With r²SCAN-D4//ωB97X-D3(BJ), we obtain for the gas-phase dissociative ionization e⁻ + GeMe2(SiH3) → GeMe(SiH3) + CH3⁺ + 2 e⁻ (remark: not checked against measurements) a thermochemical threshold energy at 0 K of 12.41 eV.
Calculations on a 4-layer stack of InSe in AbbA CaaC AbbA BccB stacking (anion positions in capital letters, lowest atomic plane first) with HSE06 on r²SCAN+rVV10 geometries (remark: not checked against measurements) yield a mean electrostatic potential at layer 2's atoms minus layer 1's (from the bottom) of 13.3 mV, a mean electrostatic potential at layer 3's atoms minus layer 2's (from the bottom) of 0.3 mV and a mean electrostatic potential at layer 4's atoms minus layer 3's (from the bottom) of -12.8 mV.
With r²SCAN on HSE06 geometries, we obtain for N on the Al site in wurtzite AlN (P6$_3$mc) (charge -2, spin 1, about Cs symmetry, nucleus: N with 1 N at 1.33 Å and 3 Al at 1.92 to 1.93 Å, 1.33 Å from the atom with the most spin) (remark: in a test radical the isotropic part was over 25% off the all-electron value) an isotropic ¹⁴N hyperfine coupling a of 4.88 MHz and an axial ¹⁴N hyperfine coupling b (A∥ = a + 2b) of -3.85 MHz.
With r²SCAN+rVV10//rev-vdW-DF2, we obtain for Ir(CF$_3$C(O)CC(CF$_3$)O)* on Ir(211) (remark: the same calculation in rev-vdW-DF2 missed its lab check) a formation energy (against Ir(s), H2O(g), CH4(g), HF(g) and H2(g)) of 9.19 eV.
Calculations on an O atom (neighbours Ga at 1.85 Å (which has 4 O), Zn at 1.90 Å (4 O), Ga at 2.09 Å (5 O); 3.48 Å from the defect) at an O vacancy (charge +2; the missing O was bonded to 3 Ga; nearest metals Ga at 1.7 Å, Ga at 1.9 Å, Zn at 3.1 Å, Zn at 3.3 Å and Ga at 3.4 Å) in amorphous multicomponent oxide with In, Ga and Zn cations in a mole ratio of 1:3:2 with LAK with a full core hole on r²SCAN geometries (remark: such values missed their lab check; a learned potential made the glass; includes a lasting rearrangement of the glass) yield a shift of the onset of the O K-edge absorption (relative to the same atom without the defect) of -0.66 eV and a shift of the centroid of the O K-edge absorption (relative to the same atom without the defect) of 0.29 eV.
With RPBE-D3//r²SCAN+rVV10, we obtain for 2,2,6,6-tetramethyl-3,5-heptanedione (enol) adsorbed on amorphous Si3N4 with 4.3 NH2 and 4.3 NH per nm² (coverage 0.43 per nm², reacted: 1 of its O on 1 Si, 1 of its C on 1 N, inserted into a surface bond, and in the surface 1 Si-N bond opened) (remark: not checked against measurements; one small patch, and a learned potential made the glass; the surface is metastable, as it has a lower form; other products may be lower) a reactive adsorption energy from the gas (negative if exothermic) of -0.57 eV.
With PBEsol ΔSCF on r²SCAN+rVV10 geometries, we obtain for an N atom (bonded to 2 C and Al) of intact adsorbed Al(NMe2)3 on RuAl(110) (clean surface) (surface coverage 1.00 nm⁻²) (remark: its lab check passed, but had no case like this) a core-level N 1s binding energy (from the Fermi level, calibrated to one measured line) of 398.18 eV.
Calculations on an O atom (bonded to 1 In and 2 Ga at 1.83 to 2.19 Å) in amorphous multicomponent oxide with In, Ga and Zn cations in a mole ratio of 2:2:1 (non-defective cell, melt-quench realization 6) with DFT-r2SCAN (remark: such values missed their lab check; a learned potential made the glass; the sign means little, as η is near 1) yield a quadrupole coupling C_Q of ¹⁷O of -2.48 MHz and a field-gradient asymmetry η of 0.98.
Calculations on a near-interface As dangling bond back-bonded to one Al, one Ga and one In in Al$_2$O$_3$/As-terminated In$_{0.5}$Ga$_{0.5}$As(001) (1.0 Å into the In0.5Ga0.5As from interface 2, the lower As-terminated (001) face of In0.5Ga0.5As against Al2O3, total charge 0, reaction: As-H + H′2 → As-H′ + HH′) with RPBE (remark: one path at one site in one model; an end point may not be fully relaxed; not checked against measurements) yield a reaction energy (final less initial state) of 0.00 eV.
With HSE06 on r²SCAN geometries, we obtain for an O atom (bonded to 1 In and 2 Ga at 1.85 to 2.14 Å) (the higher in coupling of 2 such) in amorphous In-Ga-Zn oxide (In:Ga:Zn = 2:3:1) (defect-free, quenched sample 2) (remark: such values missed their lab check; a learned potential made the glass) a quadrupole coupling C_Q of ¹⁷O of 6.22 MHz.
Calculations on KIn4 (I4/mmm) (r2SCAN structure) with LAK + Boltzmann transport with a constant relaxation time (remark: the same calculation in r2SCAN missed its lab check on Hall coefficients for a constant mean free path; the mean Hall coefficient's sign depends on the scattering that is assumed; so anisotropic that a polycrystal's value can lie far from the mean) yield an ordinary weak-field Hall coefficient at 295 K (negative if electron-like) (field along a) of -2.13 ×10⁻¹⁰ m³/C, an ordinary weak-field Hall coefficient at 295 K (negative if electron-like) (field along c) of 1.96 ×10⁻¹⁰ m³/C and an ordinary weak-field Hall coefficient at 295 K (negative if electron-like) (averaged over directions) of -0.769 ×10⁻¹⁰ m³/C.
With HSE06 ΔSCF on r²SCAN+rVV10 geometries, we obtain for the hydroxylated (010) surface of β-Ga$_2$O$_3$ with OH densities of 5.8 nm⁻² (terminal) and 5.8 nm⁻² (bridging) (remark: its lab check passed, but had no case like this; its calibration, in a metal, may not carry over) a core-level Ga 2p3/2 binding energy (interior line, about 6 Å deep, from the vacuum level, calibrated to one measured line) of 1122.66 eV.
With ωB97X-D3(BJ), we obtain for gaseous GeH(NH2) (name: amidohydridogermanium) a Ge-H distance (center to ligand) of 1.595 Å, a Ge-N distance of 1.814 Å and a H-Ge-N angle of 93 degrees.
Calculations on an H atom (neighbours Zn at 1.71 Å (which has 3 O), In at 1.84 Å (5 O); nearest O at 2.43 and 2.69 Å) at interstitial H (charge -1; as H on metal; nearest metals Zn at 1.7 Å, In at 1.8 Å, In at 2.7 Å, Zn at 3.3 Å and In at 3.4 Å) in amorphous multicomponent oxide with In, Ga and Zn cations in a mole ratio of 1:3:6 with LAK on r²SCAN geometries (remark: such values missed their lab check, which had only other elements; a learned potential made the glass; usually not the lowest form at this charge) yield a quadrupole coupling C_Q of ²H of 0.075 MHz and a field-gradient asymmetry η of 0.18.
With a collision-limit estimate on r²SCAN-D4//PBE0-D3(BJ) with Lindemann falloff, we obtain for the gas-phase reaction CH2CHCHCHCCH → CH2CCHCHCCH + H (remark: not checked against measurements) a log10 of an upper bound on the rate constant in s⁻¹ (300 °C, in 100 Pa of N2) of -16.7.
With ωB97M-V//ωB97X-D3(BJ), we obtain for gaseous Zr(NEt2)2 (name: bis(diethylamido)zirconium) a Zr 5s share of the extra electron's orbital in the relaxed anion of 56 %, a Zr 4d share of the extra electron's orbital in the relaxed anion of 28 %, a share of the extra electron's orbital in the relaxed anion that lies outside the free atoms' occupied shells of 12 % and a root-mean-square radius of the extra electron's orbital in the relaxed anion of 2.7 Å.
Calculations on (Y, Nb) co-doped monoclinic ZrO$_2$ (P21/c) with 12.5% Y and 12.5% Nb on the cation sites (fully relaxed, single Zr$_{24}$Y$_4$Nb$_4$O$_{64}$ SQS) with r²SCAN+rVV10 yield a mean Bader charge of Y of 2.23 e, a mean Bader charge of Zr of 2.68 e, a mean Bader charge of Nb of 2.87 e and a mean Bader charge of O of -1.32 e.
With LAK with a full core hole on r²SCAN geometries, we obtain for an O atom (neighbours Zn at 1.95 Å (which has 4 O), Zn at 1.96 Å (4 O), In at 2.16 Å (6 O), In at 2.51 Å (5 O)) in amorphous multicomponent oxide with In, Ga and Zn cations in a mole ratio of 2:1:2 (non-defective cell, melt-quench realization 3, spectrum broadened by 1 eV, photon energies calibrated using the experimental ZnO peak) (remark: such values missed their lab check; a learned potential made the glass) an onset of the O K-edge absorption (where the cross-section reaches 0.25 Mb) of 531.28 eV, a centroid of the O K-edge absorption (over 528 to 548 eV) of 538.53 eV, a peak energy of the O K-edge absorption (1st of 4 peaks) of 533.2 eV, a peak energy of the O K-edge absorption (2nd of 4 peaks) of 536.8 eV, a peak energy of the O K-edge absorption (3rd of 4 peaks) of 540.1 eV and a peak energy of the O K-edge absorption (4th of 4 peaks) of 546.3 eV.
With r²SCAN+rVV10, we obtain for the reaction HfCl4 → HfCl3* + Cl* at a full inhibitor layer of butanethiol (bound by BuSH → C4H9S* + H*; 4.4 per nm²), less one molecule per cell, on clean NiSi(010) (Pnma setting, b the shortest axis) (1.13 nm² supercell) (remark: other bonds change too; the reference layer relaxed to a lower form; the slab has a lower form) a Bader charge of the reacting Hf atom at the transition state of 2.28 e and a Bader charge of the reacting Cl atom at the transition state of -0.61 e.
Calculations on interstitial H in non-crystalline InGaZnO$_4$ with DFT-HSE06 (remark: a learned potential made the glass; not checked against measurements; the RPA puts such levels lower in energy; some of its traps are shallow in r2SCAN, and may ionise in a larger cell) yield a standard deviation over samples of the transition level (+1/-1, between each charge's most stable site) of 0.17 eV.
With DFT-r2SCAN, we obtain for interstitial O paired with Cu substituting for Al in Al (Fm$\bar{3}$m) (108-site cell, 2.17 Å separation, no common host neighbours, O with 3 Al neighbours) a shortest O-Al distance of 1.82 Å.
Calculations on Ta on Hf's site in HfO2 (Pca21) (net spin 1 μB at charge -4 and 0 μB at charge -5) with DD-r²SCAN + one-dimensional multiphonon theory with HSE06 coupling (remark: an unsure charge correction; the repulsion is overstated; such values missed their lab check badly, and real capture can be far faster) yield a direct multiphonon capture cross-section at 300 K (electron capture at charge -4) of 4.4e-22 cm².
With RPBE on r²SCAN geometries, we obtain for amorphous WSi$_2$ with one W atom replaced by Cu (mean value over the sites sampled) (remark: not checked against measurements; a learned potential made the glass; some hops differ from the host atom's; sites were chosen for an easy hop of the host's atom) a binding energy to a neighbouring W vacancy (positive if they attract) of 0.24 eV and an activation energy of the vacancy hop relative to W's own (barrier difference less binding) of -1.58 eV.
With transition-state theory on rev-vdW-DF2//r²SCAN+rVV10, we obtain for WCl5 adsorbed on a full inhibitor layer of aniline (bound by aniline + OH* → C6H6N* + H2O; 4.5 per nm²), less one molecule per cell, on amorphous Al$_2$O$_3$ with 7.2 OH/nm² (1.11 nm² supercell) (remark: not checked against measurements; one patch of a glass that a learned potential made; the slab has a lower form; with estimated vibrations) a log10 of the rate constant of molecular desorption in s⁻¹ (250 °C) of 12.6.